Compound, Symmetry, System, Method, Result
MoMg3O6, "R3, no. 146", -, HSE06 hybrid DFT, average volume per atom 10.4 A^3/atom
Ni2CaSi2, "I4/mmm, no. 139", -, r2SCAN meta-GGA, density ρ 4.69 g cm⁻³; signed distance to the hull of all other phases (positive above) -39 meV atom⁻¹; energy of cohesion 4.80 eV per atom; total density of states (TDOS) at EF 0.54 per eV per atom
Ni2SmB2C (101), "I4/mmm, no. 139", spin-restricted, r2SCAN meta-GGA, work function 2.46 eV
GaZnAg2, "Pmm2, no. 25", -, r²SCAN+rVV10, average volume per atom 15.9 A^3/atom